DFT results

At the r2SCAN meta-GGA level, GeSi<sub>3</sub>C<sub>3</sub>Sn [No. 156] shows a density of states within about 0.2 eV of the Fermi level of 0.147 states/eV per atom.
At the GGA-PBE level, WTi<sub>3</sub>C<sub>4</sub> [No. 166] shows a density of states within about 0.2 eV of the Fermi level of 0.265 states/eV per atom.
According to r2SCAN+rVV10, the (110) surface of cadmium oxide [No. 225] (film 8.3 angstroms in thickness) has a density of states within about 0.2 eV of the Fermi level of 0.148 states/eV per atom.
According to DFT-LDA, a (001) film of Sr<sub>2</sub>MnO<sub>4</sub> (≈12-Å-thick layer) (remark: not the ground state; doubtful) has a density of states within about 0.2 eV of the Fermi level of 0.141 states/eV per atom and a spin polarisation near the Fermi level of 92.05 %.
At the GGA-PBEsol level, RuPdNiSi<sub>6</sub> [No. 107] shows a density of states within about 0.2 eV of the Fermi level of 0.267 states/eV per atom.
According to GGA-PBE, the (001) surface of η-AuSn<sub>4</sub> [No. 68] (film 6.5 angstroms in thickness) has a density of states within about 0.2 eV of the Fermi level of 0.531 states/eV per atom.
According to GGA-PBEsol, the (111) surface of NaTl-type LiZn [Fd-3m] (14.0 Å film) (remark: doubtful) has a density of states within about 0.2 eV of the Fermi level of 0.349 states/eV per atom.
At the DFT-LDA level, GeSi<sub>4</sub>C [No. 44] (remark: doubtful) shows a density of states within about 0.2 eV of the Fermi level of 0.062 states/eV per atom.
According to vdW-DF-cx, the (010) surface of TiGeSi [Fdd2] (10.8 Å film) has a density of states within about 0.2 eV of the Fermi level of 0.665 states/eV per atom.
According to GGA-PBEsol, the (100) surface of VWMoSi6 [Fmm2] (6.7 Å film) has a density of states within about 0.2 eV of the Fermi level of 0.869 states/eV per atom.
At the GGA-PBE level, the (0001) surface of Zr<sub>2</sub>Ta<sub>3</sub> [No. 166] (film 9.8 angstroms in thickness) shows a density of states within about 0.2 eV of the Fermi level of 1.460 states/eV per atom.
At the GGA-PBEsol level, the (100) surface of CaMnCoP<sub>2</sub> [No. 119] (film 5.7 angstroms in thickness) (remark: doubtful) shows a density of states within about 0.2 eV of the Fermi level of 0.886 states/eV per atom.
According to GGA-PBE, the (100) surface of SrRu<sub>2</sub>As<sub>2</sub> [No. 139] (film 4.2 angstroms in thickness) (remark: doubtful) has a density of states within about 0.2 eV of the Fermi level of 0.716 states/eV per atom.
According to GGA-PBEsol, the (10-10) surface of HfMnGe [No. 189] (film 22.6 angstroms in thickness) has a density of states within about 0.2 eV of the Fermi level of 0.895 states/eV per atom and a largest spin moment on one atom of 2.756 μB.
At the r2SCAN meta-GGA level, ordered Zr<sub>0.5</sub>Ti<sub>0.5</sub>Te<sub>2</sub> [No. 10] (remark: doubtful: the k-mesh, or the interpolation on it, may be too coarse) shows a density of states within about 0.2 eV of the Fermi level of 0.296 states/eV per atom.
At the r2SCAN+rVV10 level, the (111) surface of face-centered cubic ruthenium (film 10.9 angstroms in thickness) shows a density of states within about 0.2 eV of the Fermi level of 1.194 states/eV per atom.
At the DFT-LDA level, the (001) surface of NbPS [Immm] (18.0 Å film) shows a density of states within about 0.2 eV of the Fermi level of 0.442 states/eV per atom.
At the r2SCAN meta-GGA level, CoNiAl2 [Pmma] shows a density of states within about 0.2 eV of the Fermi level of 0.529 states/eV per atom.
According to r2SCAN meta-GGA, the (0001) surface of hcp Cu [P63/mmc] (16.5 Å film) has a density of states within about 0.2 eV of the Fermi level of 0.325 states/eV per atom.
According to revPBE, the (100) surface of titanium monosilicide [No. 65] (film 9.0 angstroms in thickness) has a density of states within about 0.2 eV of the Fermi level of 0.769 states/eV per atom.
According to GGA-PBE, the (100) surface of TiMo [Cmmm] (9.5 Å film) has a density of states within about 0.2 eV of the Fermi level of 1.359 states/eV per atom.
At the DFT-LDA level, the (11-20) surface of AlIr [R-3m] (4.2 Å film) (remark: doubtful) shows a density of states within about 0.2 eV of the Fermi level of 1.125 states/eV per atom.
According to r2SCAN+SOC, the (11-20) surface of ordered TaAs<sub>0.5</sub>P<sub>0.5</sub> [No. 187] (film 8.3 angstroms in thickness) has a density of states within about 0.2 eV of the Fermi level of 0.378 states/eV per atom.
At the WC level, the (11-20) surface of CoNiSi<sub>4</sub> [No. 166] (film 7.5 angstroms in thickness) shows a density of states within about 0.2 eV of the Fermi level of 0.378 states/eV per atom.
At the PBEsol+D3(BJ) level, the (100) surface of γ′-Cu<sub>3</sub>Al (film 8.5 angstroms in thickness) shows a density of states within about 0.2 eV of the Fermi level of 0.377 states/eV per atom.
At the PBE+D3(BJ) level, a sheet of NbSe2 [R-3m] (1 layer) shows a density of states within about 0.2 eV of the Fermi level of 0.691 states/eV per atom.
At the r2SCAN meta-GGA level, the (10-10) surface of dhcp potassium (film 16.3 angstroms in thickness) shows a density of states within about 0.2 eV of the Fermi level of 0.761 states/eV per atom.
At the GGA-PBEsol level, the (111) surface of L12 ZrIr<sub>3</sub> (film 13.8 angstroms in thickness) shows a density of states within about 0.2 eV of the Fermi level of 0.966 states/eV per atom.
According to r2SCAN meta-GGA, GdCuAs<sub>2</sub> [No. 129] has a density of states within about 0.2 eV of the Fermi level of 0.221 states/eV per atom and a largest spin moment on one atom of 7.023 μB.
At the vdW-DF-cx level, a (110) film of iron platinum (≈8-Å-thick layer) shows a density of states within about 0.2 eV of the Fermi level of 1.116 states/eV per atom, a spin polarisation near the Fermi level of -54.81 % and a largest spin moment on one atom of 3.182 μB.
According to GGA-PBEsol, molybdenum mononitride [No. 194] has a density of states within about 0.2 eV of the Fermi level of 0.395 states/eV per atom.
According to GGA-PBE, the (010) surface of pyrite palladium diselenide (film 9.4 angstroms in thickness) (remark: doubtful) has a density of states within about 0.2 eV of the Fermi level of 0.474 states/eV per atom.